First-principles data

When HfZr2NbO8 (Pmm2) (-1.6% uniaxial strain along [001]) is calculated with PBEsol (remark: doubtful), the D(E) averaged from about 0.4 eV below to about 0.4 eV above E_F is 0.255 states/eV per atom.
We ran HSE06@PBE on ordered Mg₀.₃₇₅Cd₀.₆₂₅O (#6) and found that its calculated band gap is 1.90 eV.
When InGa3S4 (P3m1) (-3% uniaxial strain along [1-100]) is calculated with MACE-MPA-0+D3(BJ) (machine-learned potential), the cell volume per atom is 22.6 Å^3/atom.
We ran PBE on orthorhombic LaTaO₄ ((001)-plane biaxial strain: +1.5%) (remark: doubtful) and found that its directional harmonic mean hole mass ⟨1/m_h*⟩⁻¹ is 2.323 m_e.
We ran r²SCAN on InAlO₃ (#74) and found that its cell volume per atom is 9.9 Å^3/atom.
When HfSi7C8 (P3m1) is calculated with LDA, the electron band mass is 1.07 m_e.
We ran optB88-vdW on ScSbSe₂Te (#160) and found that its calculated band gap is 0.28 eV.
We ran r²SCAN on ZnHgSeTe (#156) (remark: doubtful) and found that its second-order elastic constant C44 is 15.49 GPa, its ν (Hill average) is 0.349, its polycrystalline longitudinal sound velocity is 3.181 km s⁻¹, its aggregate shear-wave velocity V_S is 1.533 km s⁻¹ and its Debye temperature derived from elastic moduli is 167.1 K.
We ran r²SCAN on TlGeI₃ (#160) (+0.8% strain applied along the [0001] axis) and found that its directional harmonic mean hole mass ⟨1/m_h*⟩⁻¹ is 0.207 m_e, its total energy per atom referenced to zero strain is 0.022 meV/atom and its applied uniaxial stress (σ > 0 for tension) is 0.065 GPa.
When Ba₂SnTiO₆ (#123) ((110)-plane biaxial strain: -1%) is calculated with CHGNet 0.3.0 (machine-learned potential), the total energy per atom referenced to zero strain is 2.470 meV/atom and the mean biaxial stress (tension positive) is -2.859 GPa.
When Y₄Sb₂Se₃ (#215) is calculated with r²SCAN (remark: doubtful: it includes the strain energy of another functional's geometry), the formation energy from the elements is -1.22 eV per atom.
We ran PET-OMAD-S (machine-learned potential) on HfW₃Si₄ (#25) and found that its cell volume per atom is 15.3 Å^3/atom.
We ran r²SCAN on Fe3TeO6 (R3) (+1.5% uniaxial strain along [0001]) and found that its D(E) averaged from about 0.2 eV below to about 0.2 eV above E_F is 0.508 states/eV per atom, its spin polarization near the Fermi level is -17.25 % and its largest on-site spin moment is 3.902 μB.
We ran LDA (VWN) on MoGeSi (#107) (remark: doubtful) and found that its D(E) averaged from about 0.2 eV below to about 0.2 eV above E_F is 0.135 states/eV per atom.
When Sn₃Ge₄Te₇ (#12) ((010)-plane biaxial strain: +1.5%) is calculated with PBE, the total energy per atom referenced to zero strain is 3.712 meV/atom and the mean biaxial stress (tension positive) is 1.348 GPa.
We ran PW91 on beta-Mn₂V₂O₇ (#12) and found that its net spin moment is 0.91 μB per atom.